DFT results

1. Ca-Mg-In compound Ca3MgIn12 [P4/mmm, No. 123], neutral In vacancy (site 3 of 5), 32-atom host supercell: PBEsol density of states N(E) averaged over approximately EF ± 0.4 eV 0.484 states/eV per atom